DFT results

We ran phonons at Γ and the response to a field (r²SCAN+rVV10) on BiCdI2 (P-3m1) (temperature: 600, bands: hse06, carriers: electrons, doping: 19) and found that its zero-frequency dielectric constant ε(0) given to AMSET is 12.1 and its polar phonon effective energy ħω_eff is 14 meV. We ran r²SCAN with the gap of HSE06, with independent particles on AgGaI$_{4}$ (I-4, no. 82) (gap: HSE06, wavelength: 193, period: 100, width: 30, height: 150) and found that its n (film, λ = 193 nm) is 2.32 and its extinction coefficient k of the film at 193 nm is 1.03. We ran DFT (r2SCAN) on the (11-1) surface of GeSeS (Cc) and found that its γ$_{surf}$ is 0.17 J/m2. We ran DFT (r2SCAN) on LiVRhIn (F-43m, no. 216) and found that its shear modulus is 51 GPa and its Young modulus is 137 GPa. When a (111)-oriented surface of HgCd$_{2}$ (I4/mmm, no. 139) is calculated with r²SCAN+rVV10, the work function is 4.09 eV. We ran DFT (r2SCAN) on Sr$_{2}$YN$_{2}$ (R-3m, no. 166) and found that its electron-phonon resistivity at 300 K along the direction of highest conductivity is 3.99 μΩ cm. We ran r²SCAN+rVV10 on a (210)-oriented surface of Sn$_{4}$GeSe$_{5}$ (Pnma, no. 62) and found that its γ$_{surf}$ is 0.39 J/m2. We ran DFT (r2SCAN) on Hf2PbC (P63/mmc) and found that its calculated density is 13.34 g/cm^3, its energy relative to competing phases is -41 meV atom⁻¹, its cohesive energy of the solid is 6.56 eV atom⁻¹ and its DOS at E$_{F}$ is 0.36 per eV per atom. When KCuRh$_{2}$O$_{4}$ (P-3m1, no. 164) (temperature: 300) is calculated with Boltzmann equation in r²SCAN+U, the Tr(κ$_{ph}$)/3 at 300 K from the phonon Boltzmann equation at the r2SCAN+U level is 37.33 W m⁻¹ K⁻¹, the lowest directional κ$_{L}$ at 300 K (r²SCAN+U) is 13.46 W m⁻¹ K⁻¹, the maximum-to-minimum directional phonon thermal conductivity ratio at 300 K from r²SCAN+U is 3.7, the r2SCAN+U average phonon linewidth-to-frequency ratio at 300 K is 0.7 % and the coherence fraction κ$_{C}$/κ$_{L}$ at 300 K (r2SCAN+U, BTE) is 0.35 %. When NiPtS$_{2}$Br$_{2}$ (P-3m1, no. 164) is calculated with hybrid DFT (HSE06), the calculated minimum vertical gap between the valence and conduction bands is 1.90 eV. When TaB (Cmcm, no. 63) (spin-orbit: if heavy) is calculated with the bands' velocities (r²SCAN, with PBEsol's spin-orbit correction), the unscreened plasma frequency (r2SCAN, spin-orbit corrected where applicable) is 4.57 eV. We ran DFT (r2SCAN) on Ir$_{2}$Pt$_{6}$BeSi$_{3}$ (P-4m2, no. 115) and found that its V/N is 14.7 A^3/atom.